With r2SCAN0, we obtain for wurtzite CdSe (P63mc) an E_f of -0.9 eV/atom. In the lab, it shows a formation enthalpy of -34.6 kcal/mol, or -0.75 eV/atom (wurtzite, 298 K). With BLYP, we obtain for Fe2MnGa (Fm-3m) an E_f of 0.0 eV/atom.